## Ga₂O₃ in the amorphous state, Ga atom (bonded to 5 O; 3.19 Å from the defect) at an O vacancy (charge 0; the missing O was bonded to 3 Ga; nearest metals Ga at 1.4 Å, Ga at 1.5 Å, Ga at 2.8 Å, Ga at 3.2 Å and Ga at 3.3 Å)
HSE06 on r²SCAN geometries results
remark: such values missed their lab check; a learned potential made the glass; the sign means little, as η is near 1
⁷¹Ga NMR quadrupolar coupling parameter C_Q: -14.6 MHz